Simulation summary

Within DD-r²SCAN, a tin–barium defect pair (Sn_Hf–Ba_Hf) in baddeleyite-type hafnium oxide (lowest formation energy configuration for each q) (remark: the supercell may bias an open shell's anisotropy; not checked against measurements) is found to have a dE_f/dε_∥ ((001) biaxial strain, tension positive, charge state -1, EF = E_VBM) of -335 meV/% and a strain derivative of the defect formation energy under uniaxial tension along [100], charge state -1, Fermi level at the VBM of -131 meV/%.